Calculated properties

Calculations on a surface Zn atom (bonded to 4 O, and to N of the adsorbate; 1.1 Å below the adsorbate-free surface's top heavy atom) beside the adsorbed product of the step O-H* + Sn(iPr)(NMe2)3 → O-Sn(iPr)(NMe2)2* + HNMe2 on hydroxylated (0001) slab of wurtzite ZnO (bridging OH: 5.6 nm⁻²) (coverage 0.92 × 10¹⁴ cm⁻²) with PBEsol ΔSCF on r2SCAN+rVV10 geometries (remark: its lab check passed, but had no case like this; the slab has an unscreened polarization field; the slab's own field lowers the top's lines by roughly 0.2 eV against the substrate's; its calibration, in a metal, may not carry over; the product may have lower forms) yield a Zn 2p3/2 BE (vs. E_vac of the adsorbate-free surface, one-point calibration to experiment) of 1023.92 eV. With optB86b-vdW on r2SCAN geometries, we obtain for Mg migration by the vacancy mechanism in TiSi2 (Cmcm) (on Si's site, paired with a vacancy of Si, axes a < c < b) (remark: the same calculation in r2SCAN missed its lab check) an extrinsic diffusion activation energy (fixed vacancy concentration) of 0.57 eV. Calculations on the reaction Si-C + HBr → Si-Br + H-C of one molecule with one Si-C bond in organosilicate glass (SiCOH) with 25% of the bridging O atoms replaced by CH₂ (Si₃₂C₁₆O₄₈H₃₂ supercell) (for one 1.87 Å Si–C bond selected for low transition-state energy, attacked Si coordinated by 2 O and 2 C, leaving C by 2 H and 2 Si, at 109°, 110° and 111° to the breaking bond) with PBE0-D3(BJ) on r2SCAN+rVV10 geometries (remark: the glass is a bond-switching model) yield a calculated gamma-point energy gap of the simulation cell before exposure to the molecule of 7.17 eV, a calculated HOMO–LUMO gap of the reactant-complex cell at Γ of 7.26 eV and a calculated cell bandgap at the Γ point after the reaction of 7.15 eV. With one-shot HSE06 on r2SCAN+rVV10 orbitals and geometries, we obtain for a P-3m1 hexagonal La₂O₃ (0001) film, free-standing, 4 cation layers (indexed on a 3.9 × 3.9 × 6.1 Å cell, 2×2 supercell, 1 O per face each replaced by 2 Cl, per 53 Å² cell) (remark: not checked against measurements; the film left that phase as it relaxed, and what it became depends on the search; the k-mesh can miss a band edge) an ionization energy averaged over both surfaces of 7.42 eV, a depth of the conduction band minimum below the vacuum level, averaged over both faces of 2.48 eV and a calculated energy band gap (counting any surface states) of 4.94 eV. Calculations on substitutional carbon (C_O) with additional hydrogen near the a-HfO₂/a-In₃GaZn₂O₈ heterointerface (2.5 Å from interface 1 on the amorphous In₃GaZn₂O₈ side) with TASK (remark: one site in one model; one charge is only metastable; the glass itself may hold the carrier; the passivant doesn't stay bonded at the defect; includes a wider rearrangement of the stack; its depth differs with its charge; the same calculation in HSE06 missed its lab check) yield an ε(+5/+4) − E_VBM, a-In₃GaZn₂O₈ of 2.23 eV and an ε(+3/+2) − E_VBM, a-In₃GaZn₂O₈ of 2.43 eV. With HSE06 hybrid DFT, we obtain for the P_Si–N_O pair in hafnium(IV) silicate (HfSiO₄) (#141) (lowest-energy configuration for each charge state) (remark: not checked against measurements) a formation energy relative to the unstrained crystal at -1.5% hydrostatic volume strain, defect charge 0 of -14 meV, a formation energy relative to the unstrained crystal at +1.5% hydrostatic volume strain, defect charge 0 of 11 meV, a formation enthalpy change of the defect in charge state 0 with -2% equibiaxial strain in the (001) plane of 28 meV, a formation enthalpy change of the defect in charge state 0 with +2% equibiaxial strain in the (001) plane of -54 meV, a change in defect formation energy at -1% strain under uniaxial stress along [100] for charge state 0, most favorable orientation of 6 meV and a change in defect formation energy at +1% strain under uniaxial stress along [100] for charge state 0, most favorable orientation of -14 meV. Calculations on Au diffusing by the vacancy mechanism in iridium monosilicide (IrSi) (#62) (Ir sublattice, paired with V_Ir, lattice parameters b < a < c, rich limits at the elemental references or the onset of spontaneous vacancy formation, other compounds not considered) with RPBE on r2SCAN geometries (remark: the same calculation in r2SCAN missed its lab check; an upper bound; diffusion in real samples may be far faster) yield an Ea for diffusion, equilibrium cv, Ir-rich of 4.44 eV and an Ea for diffusion, equilibrium cv, Si-rich of 3.11 eV. Calculations on vacancy-compensated Y-doped Pca2₁ Hf₀.₇₅Zr₀.₂₅O₂, Y on 12.5% of cation sites and vacancies on 3.12% of O sites (0 GPa, one Hf₂₁Zr₇Y₄O₆₂ quasirandom supercell, spatially uniform +P to −P switching, cross-plane oxygen motion through Pbcm) with DFT-LDA (remark: not checked against measurements) yield a barrier height for polarization switching of 171.7 meV per formula unit, a relative energy of the reversed state (initial state = 0, dopants not redistributed) of 18.7 meV per formula unit and a Ps = ΔP/2 along the c axis of 71.6 μC/cm².